DFT results

[PET-OMat-S (machine-learned potential)] HfNb2MoN4 (space group P2/m): modulus of rigidity (Hill average) = 161.4 GPa, E_VRH = 408.5 GPa
[PET-OMat-S (machine-learned potential)] ordered TiTa0.5Nb0.5B4 (space group Pmmm): modulus of rigidity (Hill average) = 226.6 GPa, E_VRH = 529.9 GPa
[DFT (PBEsol)] Cs2SnF6 (space group P-3m1): modulus of rigidity (Hill average) = 13.21 GPa, E_VRH = 34.04 GPa, elastic stiffness coefficient c11 = 49.68 GPa, elastic stiffness coefficient c12 = 20.94 GPa, elastic stiffness coefficient c13 = 17.24 GPa
[DFT (PBEsol)] ZrNbF6 (space group Fm-3m): modulus of rigidity (Hill average) = 28.05 GPa, E_VRH = 77.08 GPa, highest zone-center phonon frequency of the computed cell = 515.8 1/cm, Hill-averaged Poisson ratio = 0.374
[DFT (PBEsol)] CaTe (space group P63/mmc): modulus of rigidity (Hill average) = 7.47 GPa, E_VRH = 20.74 GPa, Hill-averaged Poisson ratio = 0.388
[GFN1-xTB (tight binding)] α-Ti: modulus of rigidity (Hill average) = 55.89 GPa, E_VRH = 149.4 GPa, energy per atom referenced to the P6/mmm structure = -153.8 meV per atom, Hill-averaged Poisson ratio = 0.337, aggregate compressional wave velocity VP = 7.230 km s⁻¹, S-wave velocity of the polycrystalline material = 3.587 km s⁻¹; vs measured: shear modulus = 43.8 GPa (293 K, isotropic aggregate), Young's modulus = 106 GPa (tensile), Poisson's ratio = 0.345 (polycrystal), longitudinal speed of sound = 6100 m/s, or 6.1 km/s (typical value), transverse speed of sound = 3.039 km/s (hcp, polycrystal, textured rolled and annealed plate)
[SevenNet-0 (machine-learned potential)] Mg2HfSnO6 (space group R3): modulus of rigidity (Hill average) = 79.20 GPa, E_VRH = 203.3 GPa, elastic stiffness coefficient c11 = 269.1 GPa, elastic stiffness coefficient c12 = 114.2 GPa, elastic stiffness coefficient c13 = 101.3 GPa, elastic stiffness coefficient c33 = 239.7 GPa
[r2SCAN meta-GGA] cubic perovskite CsCdBr3: modulus of rigidity (Hill average) = 14.21 GPa, E_VRH = 36.70 GPa, elastic stiffness coefficient c11 = 52.64 GPa, elastic stiffness coefficient c12 = 17.66 GPa, elastic stiffness coefficient c44 = 12.36 GPa; vs measured: CsCdBr3 (P63/mmc): shear modulus = 7.7 GPa (G66, approximate)